{"compound": "MoSe₂", "system": "2D slab, +2.4% uniaxial strain in its plane, at right angles to a shortest lattice vector", "method": "GGA-PBEsol", "effective mass of electrons [m₀]": 0.51}
{"compound": "rhombohedral Ge₇SeTe₆", "space_group": "R3", "method": "GGA-PBEsol", "remark": "doubtful: the gap is so narrow that the bands may be inverted", "effective mass of electrons [m₀]": 0.13}